Computed values

Q: What does r2SCAN give for tetragonal Ga2AuLi3 (space group I4_1/amd)?
A: The DOS at EF is 0.25 per eV per atom.

Q: What does r2SCAN give for tetragonal Al2ScGe (space group I4/mmm)?
A: The DOS at EF is 0.26 per eV per atom.

Q: What does r2SCAN give for tetragonal GaZn2 (space group I4/mmm)?
A: The DOS at EF is 0.22 per eV per atom.

Q: What does r2SCAN give for Mg2Pd9Sn (space group P4/mmm)?
A: The DOS at EF is 0.88 per eV per atom.

Q: What does r2SCAN give for orthorhombic Cr2Sc5C7 (space group Cmmm)?
A: The DOS at EF is 0.21 per eV per atom.

Task: estimate the r2SCAN result for Sr8PdGe2 (space group C2/m).
Answer: DOS at EF 0.44 per eV per atom

Task: estimate the r2SCAN result for orthorhombic IrNi5Fe6 (space group Cmmm).
Answer: DOS at EF 0.71 per eV per atom

Q: What does r2SCAN give for cubic AlAgPdZr (space group F-43m)?
A: The DOS at EF is 0.37 per eV per atom.

Q: What does r2SCAN give for hexagonal AlIrTi (space group P-62m)?
A: The DOS at EF is 0.18 per eV per atom.

Q: What does r2SCAN give for AgSn (space group P63/mmc)?
A: The DOS at EF is 0.36 per eV per atom.

Q: What does r2SCAN give for Ni7GaSb2 (space group I4/mmm)?
A: The DOS at EF is 0.53 per eV per atom.

Task: estimate the r2SCAN result for V2FeB2 (space group Immm).
Answer: DOS at EF 0.43 per eV per atom

Task: estimate the r2SCAN result for Zr10CrSb4As (space group I422).
Answer: DOS at EF 0.71 per eV per atom

Task: estimate the r2SCAN+U result for trigonal MnAgCaCl6 (space group P-31c).
Answer: DOS at EF 0.23 per eV per atom

Task: estimate the r2SCAN+U result for rhombohedral Ni2Fe3TiP6O24 (space group R3).
Answer: DOS at EF 0.26 per eV per atom

Q: What does r2SCAN+rVV10 give for tetragonal ScTe4 (space group P4/mcc)?
A: The DOS at EF is 0.36 per eV per atom.